First-principles data

We ran harmonic transition-state theory on optB88-vdW//rev-vdW-DF2 on the reaction ScCp3* → Sc(cyclo[CCHCHCHCH])Cp2* + H* on Al/Sc-terminated Al3Sc(111) precovered with 2.5 CH3CH(CH2)CH3 per nm² (cell cross-section 2.03 nm^2) (remark: the same calculation in rev-vdW-DF2 missed its lab check on clean surfaces' barriers; may be too fast, as any rise to the separated fragments isn't counted) and found that its log10 of the forward rate constant in s⁻¹ (200 °C) is 9.1, its log10 of the forward rate constant in s⁻¹ (300 °C) is 9.6 and its log10 of the forward rate constant in s⁻¹ (400 °C) is 10.0.
We ran HSE06 ΔSCF on r²SCAN+rVV10 geometries on a surface O atom (bonded to H and 2 Al, and to Hf of the adsorbate; donating an H bond to O; 1.2 Å below the adsorbate-free surface's top heavy atom) beside intact adsorbed Hf(NEtMe)4 on amorphous Al2O3 with 7.2 OH per nm² (coverage 0.45 per nm²) (remark: its lab check passed, but had no case like this; one small patch, and a learned potential made the glass; the surface is metastable, as it has a lower form; at best metastable, as a reacted form is lower) and found that its core-level O 1s binding energy (from the vacuum level of the adsorbate-free surface, calibrated to one measured line) is 537.15 eV and its core-level O 1s binding-energy shift (relative to the substrate's own line) is 1.16 eV.
We ran harmonic transition-state theory on r²SCAN+rVV10//rev-vdW-DF2 on the reaction Ti(CH3CH(CH2)O)(CH3CH(CH3)O)3* → Ti(CH3CH(CH3)O)3* + CH3CH(CH2)O* on Si/Ti-terminated Ti5Si3(0001) (remark: the same calculation in rev-vdW-DF2 missed its lab check on barriers; run without spin, with rev-vdW-DF2's change with spin added; the program warned about an electronic state; the barrier may be too low, as DFT didn't follow the whole path) and found that its log10 of the forward rate constant in s⁻¹ (200 °C) is 9.6, its log10 of the forward rate constant in s⁻¹ (300 °C) is 10.3, its log10 of the forward rate constant in s⁻¹ (400 °C) is 10.7 and its log10 of the backward rate constant in s⁻¹ (300 °C, per site at unit coverages) is 0.5.
When substitutional Sc at the Ru site 0.2 Å below the Ru/Si-terminated (110) surface of CsCl-type RuSi is calculated with rev-vdW-DF2 (remark: this method missed its lab check on pure metals), the substitution energy (Sc taken from solid Sc, Ru returned to solid Ru) is -0.92 eV and the segregation energy (from the like site 4.2 Å deep, negative if this site is favored) is -2.12 eV.
When one CH4 molecule in glassy GeS₂ (in the limiting constriction of one cell, whose centre lies 2.02 Å from the nearest atom of the undistorted network, shortest contact 2.69 Å for H···S) is calculated with r²SCAN+rVV10 (remark: not checked against measurements; a learned potential made the glass; the top is approximate, as no saddle converged), the barrier to permeation (highest point of the easiest path through the glass, relative to the free gas) is 0.60 eV, the barrier to diffusion (highest point of the easiest path through the glass, relative to the lowest site) is 0.72 eV and the zero-point correction to the barrier to permeation is 0.06 eV.
We ran r²SCAN on HSE06 geometries on a Mg-on-B substitution adjacent to a N monovacancy in h-BN [P6₃/mmc] (at the measured lattice, charge -1, spin 1/2, about Cs symmetry, nucleus: N with 3 B at 1.47 Å and 1 Mg at 2.34 Å, 4.09 Å from the atom with the most spin) and found that its quadrupole coupling eQVzz/h of ¹⁴N is 0.15 MHz and its net spin on the atom (in its Voronoi cell) is 0.010 electrons.
When AlI₃ adsorbed on the I-precovered (3.3 nm⁻²), Al/Co-terminated CoAl(110) surface (cell cross-section 0.91 nm^2) is calculated with r²SCAN+rVV10//rev-vdW-DF2 (remark: the same calculation in rev-vdW-DF2 missed its lab check on clean surfaces; an adsorbate has partly split; it may split as it lands; a ligand has nearly left the adsorbed molecule; the slab's lower magnetic state isn't used), the change in adsorption energy from the clean surface (positive if weaker) is 0.97 eV.
We ran PBEsol on r²SCAN geometries on Ag migration by the vacancy mechanism in Mo2C [Pbcn] (on Mo's site, paired with a vacancy of Mo, axes a < c < b, rich limits set by the pure elements or spontaneous vacancies, ignoring other compounds) (remark: the same calculation in r2SCAN missed its lab check; diffusion in real samples may be far faster) and found that its activation energy of diffusion with equilibrium vacancies (Mo-rich) is 5.52 eV and its activation energy of diffusion with equilibrium vacancies (C-rich) is 5.22 eV.
We ran r²SCAN with a full core hole on an O atom (neighbours Ga at 1.99 Å (which has 4 O), In at 2.16 Å (5 O), In at 2.20 Å (5 O), In at 2.28 Å (4 O); 3.99 Å from the defect) at an O vacancy (charge 0; the missing O was bonded to 3 In; nearest metals In at 1.7 Å, In at 2.0 Å, In at 2.2 Å, In at 3.2 Å and In at 3.3 Å) in In-Ga-O in the amorphous phase (In:Ga at. ratio 2:1) (remark: such values missed their lab check; a learned potential made the glass) and found that its shift of the onset of the O K-edge absorption (relative to the same atom without the defect) is 0.53 eV and its shift of the centroid of the O K-edge absorption (relative to the same atom without the defect) is -0.01 eV.
We ran ωB97X-D3(BJ) on the gas-phase adduct of Al(C₂H₅)F₂ with HF preceding protonolysis to AlF₃ and C₂H₆ (multiplicity: singlet) and found that its entropy at 298 K and 1 bar relative to the separated reactants is -126.0 J/(mol K) and its total Hirshfeld charge on the first reactant's atoms is -0.19 e.
We ran r²SCAN on r²SCAN+rVV10 geometries on reacted SOCl2 (split into ClOS (on Hf and O) and Cl (on Hf)) on bare monoclinic HfO2(-111) (coverage 0.76 per nm²) (remark: other products may be lower) and found that its shift of the vacuum level by the adsorbate (relative to the adsorbate-free surface) is 0.16 eV.
We ran LAK on r²SCAN geometries on a Ga atom (bonded to 4 O at 1.84 to 1.87 Å) in amorphous In-Ga-Zn oxide (In:Ga:Zn = 1:3:6) (defect-free, quenched sample 7) (remark: such values missed their lab check; a learned potential made the glass) and found that its quadrupole coupling C_Q of ⁷¹Ga is 15.3 MHz.
We ran RPBE//rev-vdW-DF2 on the reaction SiHBr2* → SiBr2* + H* on W(110) (remark: a reactant or product has no intact minimum; further bonds break past the saddle) and found that its activation barrier from the adsorbed reactant is 0.12 eV.
When an added Ca atom in a-Si:H (H content 10 at.%) (ground-state site in each structural model, averaged over models) is calculated with r²SCAN+rVV10 on r²SCAN geometries (remark: not checked against measurements; a learned potential made the glass), the transition level above valence band (+2/0) is 0.47 eV.
We ran r²SCAN with semicore states on an In atom (bonded to 6 O at 2.07 to 2.34 Å) in amorphous In-Ga-Zn-O (In:Ga:Zn = 5:1:6) (undefected host, quenched structure no. 7) (remark: such values missed their lab check, which had only other elements; a learned potential made the glass) and found that its quadrupole coupling C_Q of ¹¹⁵In is 212 MHz.
When the etch step (*Ge)GeH2F + HF(g) → *GeH + GeH2F2(g) (HF breaking the last Ge-Ge back bond) on (111) surface of germanium with every outermost atom terminated by a single hydrogen atom (supercell cross-section 1.25 nm²) is calculated with r²SCAN+rVV10, the length of the new Ge-H bond in the product is 1.54 Å.
We ran rev-vdW-DF2 on the reaction SiH2I2* → SiH2I* + I* on Si-terminated Mo3Si(110) precovered with 7.4 Br per nm² (1.35 nm² cell) (remark: this method missed its lab check on clean surfaces' barriers; the layer rearranges into a higher form than its reference, and a lower one may exist; any barrier to entering the layer is left out) and found that its energy of the transition state relative to the gas-phase reactant is 1.21 eV.
When an ordered monolayer of the silanetriol C8H20O3Si (O-H* + R-Si(OH)3 → O-Si(OH)2R* + H2O, R = octyl) on hydroxylated wurtzite ZnO(0001), with 5.6 bridging OH per nm² (3.7 molecules per square nanometre, with 2 in the computational cell) is calculated with BEEF-vdW on rev-vdW-DF2 geometries (remark: this kind of calculation missed its lab check; the polar slab has an unscreened field; such changes were mostly too negative; the silanes aren't cross-linked; protons moved, so the layer isn't quite the equation's product; includes a rearrangement of the surface), the change in work function on coating (the step in the vacuum level, with no band bending) is 2.22 eV.
We ran r2SCAN on the 12 O atoms (those within 4 Å of the defect) at an O vacancy (charge 0; the missing O was bonded to 3 Ga; nearest metals Ga at 1.4 Å, Ga at 1.6 Å, Ga at 2.6 Å, Ga at 3.3 Å and Ga at 3.3 Å) in Ga-Zn-O in the amorphous phase (Ga:Zn at. ratio 5:1) (remark: not checked against measurements; a learned potential made the glass; includes a lasting rearrangement of the glass) and found that its mean initial-state O 1s binding-energy shift (relative to the same atoms without the defect) is -0.15 eV.
We ran HSE06 + one-dimensional multiphonon theory on a vanadium-on-Al substitution in rhombohedral perovskite AlLaO₃ (total spin moment of 1 μB in the +1 charge state and 2 μB in the 0 charge state) (remark: other routes probably dominate; depends on where the coupling is taken; such values missed their lab check badly, and real capture can be far faster) and found that its direct multiphonon capture cross-section at 300 K (electron capture at charge +1) is 4.1e-21 cm², its direct multiphonon capture cross-section at 150 K (electron capture at charge +1) is 8.2e-22 cm², its direct multiphonon capture cross-section at 450 K (electron capture at charge +1) is 3.2e-20 cm², its direct multiphonon capture coefficient at 300 K (electron capture at charge +1) is 6.4e-14 cm³/s and its activation energy of the capture cross-section near 300 K (electron capture at charge +1) is 0.11 eV.
When F interstitial in amorphous In-Ga-Zn-O (In:Ga:Zn = 5:1:3) (site-averaged) is calculated with DD-PBE0 (remark: a learned potential made the glass; not checked against measurements; a lower hop is often missed; one hop doesn't show how mobile it is), the lowest single-hop barrier (charge -1, F moves to another place) is 0.97 eV.
We ran TASK on r²SCAN geometries on Be-doped 4H-SiC (P6₃mc, 3.0×10²¹ cm⁻³, 6.25% of C sites substituted) (neutral dopant in a periodic supercell, quasi-cubic site with 4 Si neighbors, undoped r2SCAN lattice parameters, 3m site symmetry, without SOC) (remark: not checked against measurements; another form is close in energy, and other methods may prefer it; the valence band edge is ill-defined) and found that its computed mean energy of the second-lowest majority-spin impurity band in the gap (above the valence band edge) is 0.94 eV, its computed bottom of the second-lowest majority-spin impurity band in the gap (above the valence band edge) is 0.48 eV, its computed top of the second-lowest majority-spin impurity band in the gap (above the valence band edge) is 2.26 eV, its filling of the second-lowest majority-spin impurity band in the gap is 81 %, its share on Be of the second-lowest majority-spin impurity band in the gap is 29 % and its share on Be's neighbors of the second-lowest majority-spin impurity band in the gap is 31 %.
When the H₂O₂/HCl(aq) oxidation of Si(OH)₃-H (Si-H bond) (+3 explicit H2O, [preassociated etchant] = 1 M, stepwise oxidation) is calculated with B3LYP-D4/C-PCM (remark: this method missed its lab check), the Gibbs energy rise at 25 °C (between the two points that set ωB97M-V's barrier) is 93.2 kJ/mol.
We ran r2SCAN on an In-on-Ga substitution adjacent to an interstitial Be atom in wurtzite GaN [P6₃mc] (charge +2, Cs symmetry, local vibrational mode: the highest of 5, mainly a stretch of N-Be) and found that its harmonic wavenumber is 900 cm-1 and its harmonic wavenumber (¹⁵N in place of ¹⁴N at an N 1.63 Å from the defect's Be) is 892 cm-1.
When an ordered monolayer of the alcohol C8H18O (R-OH → RO* + ½ H2, R = octyl) on pristine Ir(111) (5.24 molecules per square nanometre, with 1 in the computational cell) is calculated with optB88-vdW on rev-vdW-DF2 geometries (remark: this kind of calculation missed its lab check; such changes were mostly too negative; noisy by about 0.05 eV), the change in work function on coating is -1.28 eV.
We ran PBEsol (partly with r²SCAN force constants) + T-matrix and Boltzmann transport on Ce on Ga's site in β-Ga2O3 [C2/m] (octahedral Ga site, charge +1, no free-carrier scattering, averaged over directions) (remark: the same calculation in r2SCAN missed its lab check on dopants that give free carriers; the defect's scattering is probably a little low) and found that its lattice thermal conductivity at 300 K (1e17 defects/cm³) is 17.0 W/(m K), its lattice thermal conductivity at 300 K (1e18 defects/cm³) is 16.8 W/(m K), its lattice thermal conductivity at 300 K (1e19 defects/cm³) is 15.9 W/(m K), its lattice thermal conductivity at 300 K (1e20 defects/cm³) is 12.0 W/(m K) and its lattice thermal conductivity at 300 K (1e21 defects/cm³) is 5.90 W/(m K).
When a Si atom (in SiH; bonded to H, and to 3 Pt of the surface; one of 2 alike) of reacted Si2H6 (split into 2 × SiH (on Pt) and 4 × H (on Pt)) on pristine Pt(111) (θ = 0.94 nm⁻²) is calculated with r²SCAN ΔSCF on r²SCAN+rVV10 geometries (remark: not checked against measurements; other products may be lower), the core-level Si 2p3/2 binding-energy shift (relative to Si bonded to 3 H and Si in gaseous Si2H6, after adding the adsorbate-free surface's work function) is -1.11 eV, the initial-state part of the Si 2p3/2 shift (relative to Si bonded to 3 H and Si in gaseous Si2H6, after adding the adsorbate-free surface's work function) is 2.28 eV and the final-state (screening) part of the Si 2p3/2 shift (relative to Si bonded to 3 H and Si in gaseous Si2H6, after adding the adsorbate-free surface's work function) is -3.39 eV.
We ran harmonic transition-state theory on rev-vdW-DF2 on the reaction Si2H6* → 2 SiH3* on Ni/Si-terminated NiSi(010) (axes b < a < c) (remark: this method missed its lab check on barriers; a pose with a barely broken bond is lower) and found that its log10 of the backward rate constant in s⁻¹ (300 °C, per site at unit coverages) is 5.8.
When the reaction H(surface) + 1/2 Cl2(g) → Cl(surface) + 1/2 H2(g) on 4H-SiC(0001):H (1 ML H on the top Si layer) after substitution of 12.2 H nm⁻² by Cl (0.98 nm^2 surface supercell) is calculated with HSE06//r²SCAN+rVV10 (remark: r2SCAN+rVV10 missed its lab check on metals; a rebuilt layer, which a real surface needn't reach; on the hexagonally stacked one of this polytype's two terraces), the mean reaction energy (from zero up to this coverage) is -1.19 eV.
We ran r²SCAN with semicore states on an O atom (bonded to 3 In and 1 Zn at 2.07 to 2.32 Å) in amorphous In-Zn oxide (In:Zn = 2:1) (defect-free, quenched sample 7) (remark: such values missed their lab check; a learned potential made the glass) and found that its quadrupole coupling C_Q of ¹⁷O is -3.83 MHz.
When a wurtzite Al₀.₆₇Sc₀.₃₃N(0001) film sandwiched between Ru-terminated RuAl(001) electrodes under short-circuit conditions (8 cation planes thick, ordered alloy with zigzag chains of the rarer cation, CsCl-type RuAl strained to fit the film, abrupt single-domain model, polarized from bottom to top, with one N moved from the film's outermost layer into the electrode at the top interface, one per 83 Å², neutral cell) is calculated with PBEsol on r²SCAN+rVV10 geometries (remark: not checked against measurements; the electrode is strained by up to 5.5%), the energy to move that N into the electrode is 2.60 eV.
When Ru [Fm3̄m] (under equibiaxial tensile strain in the (100) plane, relaxed along the normal) is calculated with r2SCAN, the biaxial modulus (at small strain) is 507 GPa.